Computed values

Tetrakis(dimethylamido)hafnium adsorbed on a full inhibitor layer of butyl(dimethylamino)dimethylsilane (bound by SiMe2(nBu)(NMe2) → SiC8H20N* + ½ H2; 2.0 per nm²) on bare W(110) (1.48 nm² cell) was studied in r2SCAN+rVV10, where its shortest distance from the molecule's H to an inhibitor's H equals 2.10 Å, its height of the precursor's Hf above the undisturbed layer's top heavy atom equals 0.0 Å and its net Bader charge of the adsorbed molecule equals 0.01 e.
Tetrakis(dimethylamido)molybdenum adsorbed on a full inhibitor layer of butanethiol (bound by BuSH → C4H9S* + ½ H2; 5.6 per nm²) on pristine (100) surface of TiN (1.78 nm² cell) was studied in r2SCAN+rVV10 (remark: the reference layer relaxed to a lower form), where its shortest distance from the molecule's H to an inhibitor's H equals 2.07 Å, its height of the precursor's Mo above the undisturbed layer's top heavy atom equals 4.2 Å and its net Bader charge of the adsorbed molecule equals 0.23 e.
(benzene)(1,3-cyclohexadiene)ruthenium adsorbed on a full inhibitor layer of acetylacetone (enol) (bound by Hacac + NH2* → C5H7O2* + NH3; 3.4 per nm²) on amorphous Si3N4 film surface with NH2 and NH site densities of 4.3 and 4.3 nm⁻², respectively (1.16 nm² cell) was studied in r2SCAN+rVV10 (remark: one patch of a glass that a learned potential made; the slab has a lower form), where its shortest distance from the molecule's H to an inhibitor's H equals 2.21 Å, its height of the precursor's Ru above the undisturbed layer's top heavy atom equals 2.5 Å and its net Bader charge of the adsorbed molecule equals 0.00 e.
Within r2SCAN+rVV10, (cyclopentadienyl)tris(dimethylamido)hafnium adsorbed on a full inhibitor layer of butanethiol (bound by BuSH → C4H9S* + ½ H2; 5.7 per nm²), less one molecule per cell, on bare Ru(0001) (1.57 nm² cell) is found to have a shortest distance from the molecule's H to an inhibitor's H of 2.18 Å, a height of the precursor's Hf above the undisturbed layer's top heavy atom of 2.5 Å and a net Bader charge of the adsorbed molecule of 0.02 e.
Within r2SCAN+rVV10, bis(cyclopentadienyl)ruthenium adsorbed on a full inhibitor layer of (dimethylamino)trimethylsilane (bound by SiMe3(NMe2) + H* → SiC3H9* + C2H7N; 2.8 per nm²) on a-SiO2 with an OH site density of 4.1 sites/nm² (1.45 nm² cell) (remark: one patch of a glass that a learned potential made; the slab has a lower form) is found to have a shortest distance from the molecule's H to an inhibitor's H of 2.23 Å, a height of the precursor's Ru above the undisturbed layer's top heavy atom of 1.5 Å and a net Bader charge of the adsorbed molecule of 0.01 e.
(cyclopentadienyl)tris(dimethylamido)hafnium adsorbed on a full inhibitor layer of trimethoxy(propyl)silane (bound by Si(nPr)(OMe)3 + H* → SiC5H13O2* + CH4O; 2.5 per nm²) on a-HfO2 with an OH site density of 6.7 sites/nm² (1.19 nm² cell) was studied in r2SCAN+rVV10 (remark: one patch of a glass that a learned potential made), where its shortest distance from the molecule's H to an inhibitor's H equals 2.12 Å, its height of the precursor's Hf above the undisturbed layer's top heavy atom equals 2.3 Å and its net Bader charge of the adsorbed molecule equals 0.00 e.
Within r2SCAN+rVV10, bis(ethylcyclopentadienyl)ruthenium adsorbed on a full inhibitor layer of butanethiol (bound by BuSH → C4H9S* + ½ H2; 6.1 per nm²), less one molecule per cell, on clean Cu(111) (1.48 nm² cell) is found to have a shortest distance from the molecule's H to an inhibitor's H of 2.15 Å, a height of the precursor's Ru above the undisturbed layer's top heavy atom of 2.6 Å and a net Bader charge of the adsorbed molecule of 0.00 e.